First-principles data

monoclinic hafnium oxide, C interstitial defect, total spin moment of 1 μB in the -3 charge state and 0 μB in the -4 charge state, with a metastable structure in the -3 charge state / DFT-r2SCAN (remark: one charge is never the lowest (negative U); the same atoms are lower as another defect; such values missed their lab check) / Franck–Condon shift d$_{FC}$ in charge state -3, from the geometry of charge state -4: 1.14 eV / S (q = -3, from the q = -4 geometry): 43 / 1D effective phonon energy ħΩ, charge -3, -3/-4 CCD: 22 meV / Franck–Condon shift d$_{FC}$ in charge state -4, from the geometry of charge state -3: 1.27 eV / S (q = -4, from the q = -3 geometry): 45 / 1D effective phonon energy ħΩ, charge -4, -3/-4 CCD: 24 meV
gaseous WHCl2⁻, quintet, anion of: dichlorohydridotungsten / ωB97X-D3(BJ) / Hirshfeld charge on W: -0.01 e / Hirshfeld charge on H: -0.17 e / least positive Hirshfeld charge at a single Cl center: -0.42 e / highest q$_{Hirshfeld}$ among the Cl atoms: -0.40 e / Hirshfeld spin population on the W atom: 3.62 / Hirshfeld spin population on the H atom: 0.06
the reactant complex of the gas-phase abstraction Al(CH3CH(CH3)O)(CH3)2 + CH3 → Al(CH3CH(CH3)O)(CH2)(CH3) + CH4, doublet / PBE0-D3(BJ)//ωB97X-D3(BJ) (remark: not checked against measurements) / enthalpy minus the summed enthalpies of the isolated reactants, all at 298 K: -27.5 kJ/mol
gas-phase reaction CHF3 → CHF2 + F / ωB97M(2)//PBE0-D3(BJ) / bond dissociation enthalpy at 298 K: 527.6 kJ/mol